First-principles data

Formula  Case  Method  Remark  Result
bare Cu(110) surface  tricarbonyl(trimethylenemethane)ruthenium adsorbed on a full inhibitor layer of aniline (bound by aniline → C6H6N* + ½ H2; 3.7 per nm²), less one molecule per cell,, surface cell area 1.08 nm²  r²SCAN+rVV10  -  shortest distance from the molecule's O to the surface's Cu 2.32 Å; height of the precursor's Ru above the undisturbed layer's top heavy atom -0.2 Å; net Bader charge of the adsorbed molecule -0.07 e
clean (100) surface of TiN  (dimethylamino)dimethyl(octyl)silane adsorbed, surface cell area 1.78 nm²  RPBE//r²SCAN+rVV10  not checked against measurements; crowded by its periodic images  molecular adsorption energy (negative if bound) 1.10 eV
bare cubic TaN(100), distorted  full inhibitor layer of butylphosphonic acid (bound by BuPO3H2 → PC4H10O3* + ½ H2), A = 1.54 nm², θ = 5.2 molecules nm⁻²  RPBE//r²SCAN+rVV10  r2SCAN+rVV10 missed its lab check on layers' densities and losses; its electronic state is in doubt; r2SCAN+rVV10's magnetism here may be an artefact  mean reaction energy per molecule -1.86 eV
bare Rh(111) surface  reaction [C6H6N]* + HfCl4 → Cl* + [C6H6N]HfCl3 at a full inhibitor layer of aniline (bound by aniline → C6H6N* + ½ H2; 3.0 per nm²), at a gas pressure of 10 Pa, in a 0.99 nm² simulation cell  transition-state theory on r²SCAN+rVV10  not checked against measurements; from a constrained structure, not a true saddle; r2SCAN+rVV10's magnetism here may be an artefact; with estimated vibrations  Arrhenius activation energy of the reaction from the adsorbed state (250 °C) 0.23 eV; log10 of the prefactor of the reaction from the adsorbed state in s⁻¹ (250 °C) 13.1; log10 of the rate constant of the reaction from the adsorbed state in s⁻¹ (250 °C) 10.9; log10 of the reverse rate constant in s⁻¹ (250 °C) 6.0; log10 of the reaction probability per collision (250 °C) -0.5
clean (010) surface of orthorhombic NiSi (Pnma, b < a and b < c)  reaction MoCl5 → MoCl4* + Cl* at a full inhibitor layer of butanethiol (bound by BuSH → C4H9S* + H*; 4.4 per nm²), less one molecule per cell,, surface cell area 1.13 nm²  optB88-vdW//r²SCAN+rVV10  not checked against measurements; an unconfirmed saddle; the reference layer relaxed to a lower form; the slab has a lower form  transition-state energy (relative to the separated reactants) -1.57 eV; activation barrier (from the adsorbed state) 0.16 eV
a-HfO₂ with an OH site density of 6.7 sites/nm²  reaction O-H* + Hf(OiPr)4 → O-Hf(OiPr)3* + iPrOH (Hf(OiPr)4 = tetraisopropoxohafnium) at a full inhibitor layer of aniline (bound by aniline + OH* → C6H6N* + H2O; 4.2 per nm²), less one molecule per cell,, at a gas pressure of 10 Pa, in a 1.19 nm² simulation cell  transition-state theory on r²SCAN+rVV10  not checked against measurements; crowded by its periodic images; from a constrained structure, not a true saddle; one patch of a glass that a learned potential made; the true top may be higher; with estimated vibrations  log10 of the prefactor of the reaction from the adsorbed state in s⁻¹ (250 °C) 9.1; log10 of the rate constant of the reaction from the adsorbed state in s⁻¹ (250 °C) 0.0
SiO₂(101) (α-cristobalite, 4.9 Si-H/nm²)  RuO4 adsorbed, surface cell area 1.63 nm²  r²SCAN+rVV10  not checked against measurements; a lower, reacted state exists  molecular adsorption energy (negative if bound) -0.33 eV
Ru(0001) surface covered by disordered RuO₂ with 3.8 OH/nm² (Ru native-oxide model)  dichlorobis(cyclopentadienyl)hafnium adsorbed, surface cell area 1.57 nm²  transition-state theory on rev-vdW-DF2//r²SCAN+rVV10  not checked against measurements; includes a rearrangement of the surface; its electronic state is in doubt; one patch of a glass that a learned potential made  Arrhenius activation energy of molecular desorption (250 °C) 1.12 eV; log10 of the rate constant of molecular desorption in s⁻¹ (150 °C) 4.9; log10 of the rate constant of molecular desorption in s⁻¹ (250 °C) 7.5; log10 of the rate constant of molecular desorption in s⁻¹ (350 °C) 9.2; log10 of the rate constant of molecular desorption in s⁻¹ (450 °C) 10.4